Simulation summary

* orthorhombic YTaN2O (space group No. 46): MACE-MPA-0 (machine-learned potential) elastic-constant Debye temperature TD 500.6 K
* rhombohedral Ca4Se3 (space group No. 166): BEEF-vdW (remark: doubtful: it includes the strain energy of another functional's geometry) formation energy from the elements -1.72 eV per atom
* trigonal Mg3Au2Hg2Sb4 (space group No. 164): DFT (PBEsol) atomic volume 24.4 Å³ per atom
* cubic IrSn2 (space group No. 225), biaxially strained by +1.6% in the (001) plane: HSEsol calculated band gap Eg 0.00 eV; vs experimental value: unstrained IrSn2 (Fm-3m): band gap 0 eV (a metal, no gap)